| Compound | Space group | Case | lab value | Theory | Result |
|---|---|---|---|---|---|
| Gd4Al4O11 | Pm | - | - | PBEsol, on the structure from r2SCAN+rVV10, of the electrons alone, at long wavelengths | Δn 0.108; optical refractive index 2.692 |
| TiZnAl₂ | P4/mmm | - | - | r2SCAN+rVV10 | rigidity modulus 92 GPa; Young's modulus E 219 GPa |
| NdCu₃S₃ | P3̄1m | - | - | HSE06, of the electrons alone, at long wavelengths | Δn 0.178; optical refractive index 2.773 |
| La₄Bi₃Te | I4/mmm | - | - | r2SCAN+rVV10 | E_form -1.47 eV atom⁻¹ |
| Cd3BeTe4 | I-42m | temperature: 300, bands: hse06, carriers: electrons, doping: 19 | - | phonons at Γ and the response to a field (r2SCAN+rVV10) | relative permittivity ε_r (static, AMSET input) 10.3; ħω_po 21 meV |
| Mg₂PN₃ | Cmc2₁ | - | - | AMSET without the carriers' screening of phonons (r2SCAN's bands fitted to HSE06's, with spin-orbit coupling) | μ_n at 600 K from AMSET 30 cm² V⁻¹ s⁻¹; maximum n-type power factor at 600 K (AMSET) 8.2 μW/(cm K²); thermoelectric power from AMSET for 10¹⁹ electrons/cm³ at 600 K -266 μV K⁻¹; peak n-type ZT at 600 K with an assumed lattice thermal conductivity 0.27; AMSET electron mobility along the second-best axis at 600 K 29 cm² V⁻¹ s⁻¹; electron POP scattering rate at 600 K (undoped crystal) 108.0 per ps |
| SrCa2Lu6O12 | P-6 | - | - | Boltzmann equation in r2SCAN | off-diagonal share of the lattice thermal conductivity at room temperature from r2SCAN Boltzmann transport 22.25 %; max/min LTC anisotropy at room temperature (DFT-r2SCAN + BTE) 2.79; smallest eigenvalue of the κ_L tensor at room temperature (r2SCAN-BTE) 1.39 W/m-K; r2SCAN BTE mode-averaged phonon linewidth normalized by frequency at room temperature 4.73 %; isotropic average of the lattice thermal conductivity at room temperature at the r2SCAN level 2.21 W/m-K |
| ordered Mg₀.₅Cd₀.₅Se | Pmn2₁ | temperature: 300 | - | HSE06 hybrid DFT | lattice thermal conductivity along the c axis at room temperature (BTE, HSE06) 6.50 W/m-K |
| InAl₂As₃ | Cc | - | - | r2SCAN+rVV10, quasi-harmonic to first order | coefficient of linear thermal expansion parallel to c at room temperature from DFT with the r2SCAN functional 4.7 ppm/K |
| LaLuS₃ | Pnma | - | - | r2SCAN meta-GGA | volume 24.4 Å³/atom |
| Co₅O₈ | F4̄3m | - | - | r2SCAN meta-GGA | volume 9.7 Å³/atom |
| LaAu₃Si₂ | C2/m | (001) slab | - | r2SCAN meta-GGA | workfunction 4.60 eV |
| ordered Mg₀.₇₅Cd₀.₂₅S | Pmn2₁ | - | - | HSE06 hybrid DFT | calculated VBM–CBM gap 3.88 eV |
| body-centered cubic V | - | (310) slab | V (bcc, Im-3m): mean surface energy 2.5 J/m² | r2SCAN meta-GGA | surface formation energy 2.69 J m-2 |
| BaLa₈Ir₅ | I4/m | - | - | r2SCAN, intrinsic part, bands filled at 300 K | r2SCAN SHC 224 ħ/e S/cm; unconventional spin Hall conductivity (r²SCAN, spin polarisation along the spin flow) 94 ħ/e S/cm |
| M'-GdTaO₄ | - | - | - | HSE06 hybrid DFT | Λ at κ_cum/κ_L = 0.5 (HSE06 phonon BTE, 300 K) 25.7 nm; fractional four-phonon scattering rate Γ_4/Γ_tot of heat-carrying phonons at room temperature from the HSE06 Boltzmann transport equation (BTE) 4.8 % |
| Pt₂SnBi | P6̄m2 | - | - | r2SCAN meta-GGA | ξ_clean (r²SCAN) 2784 nm; clean-limit London penetration depth (r2SCAN) 38 nm; λ⟨ω²⟩ (r2SCAN) 45 meV²; logarithmic average phonon frequency ω_log in r2SCAN 8.2 meV |
| Sr₂P₂Se₆ | P2₁/c | - | - | r2SCAN meta-GGA | E_form -1.14 eV atom⁻¹ |
| AgZn₂InS₄ | I4̄2m | (001) slab | - | r2SCAN meta-GGA | surface formation energy 0.63 J m-2 |
| WPd₁₂ | Im3̄ | - | - | r2SCAN meta-GGA | volumetric mass density 12.03 g/cm^3; ΔE vs. competing phases 69 meV/atom; cohesive energy 4.40 eV atom⁻¹; electronic DOS g(E_F) 0.76 per eV per atom |
| BeCdGe2P4 | I-4 | - | - | r2SCAN meta-GGA | lattice contribution to the thermal conductivity along a at room temperature (Boltzmann transport, r2SCAN functional) 21.34 W/m-K; κ_ph(300 K) parallel to b from the Peierls–Boltzmann equation at the r²SCAN level 21.34 W/m-K; κ_ph ∥ c (300 K, BTE, r2SCAN) 17.60 W/m-K; κ-weighted median phonon MFP (r2SCAN, BTE, 300 K) 399.4 nm; isotopically pure average lattice thermal conductivity at room temperature (r2SCAN, BTE) 21.74 W/m-K; 4ph scattering rate Γ_4ph normalised by the total rate for heat-carrying modes at room temperature (BTE with r2SCAN force constants) 6.8 % |
| Fe₃Ir | Fm3̄m | - | - | r2SCAN meta-GGA | bulk modulus 223 GPa |
| La₂Cu₂O₅ | Pbam | - | - | r2SCAN, with a whole hole | full-core-hole (FCH) O 1s photoabsorption cross section at the lowest-energy peak 0.327 Mb; full-core-hole first-peak position in O 1s XAS 529.7 eV; energy of the first inflection in the oxygen K-edge XANES in the full core-hole (FCH) approximation 529.0 eV; photon energy of the most intense O 1s NEXAFS resonance with a full core hole 535.4 eV |
| Zn₂Ga₂O₅ | R3m | - | - | HSE06 hybrid DFT | calculated smallest direct gap 3.00 eV; calculated band-gap energy (incl. SOC) 2.99 eV |